AlBa3N3 (P21/c), temperature: 900, bands: hse06, carriers: electrons, doping: 19 by strained cells' stresses (r²SCAN) => longitudinal modulus, as AMSET was given it 97 GPa
In3Ir4Sb3Te6 (R3) by DFT (r2SCAN) => bulk modulus 90 GPa
Os3Sc2Ge (R-3m) by DFT (r2SCAN) => shear modulus 62 GPa, Young's modulus 168 GPa
PbBi2Si3O12Te (P213) by DFT (r2SCAN) => magnetic moment 0.00 μB per atom